DFT results

Q: What does one-shot HSE06 on r2SCAN+rVV10 orbitals and geometries give for an isolated slab with 6 metal-atom layers built from bulk P42/nmc HfO₂ in the (101) orientation (indexed on a 3.6 × 3.6 × 5.2 Å cell, 1×2 cell, bare, doped with 2 Al for Hf and 1 O vacancy per 89 Å² cell, dopants in the outermost cation layer) (remark: the same calculation in r2SCAN+rVV10 missed its lab check; the doped film is only metastable with the dopants in the middle)?
A: The segregation energy relative to the film center (negative = favorable) is -0.683 eV per Al.